Within r²SCAN, the (N_Si + C_i) complex in diamond cubic Si (charge -1, C1 symmetry, local vibrational mode: the highest of 5) is found to have a harmonic vibrational wavenumber of 848 cm-1, a vibrational wavenumber in the harmonic approximation using a cell with 64 sites and a single k point of 864 cm-1 and a harmonic frequency ω with nitrogen-15 substituted for the defect's nitrogen-14 atom of 826 cm-1.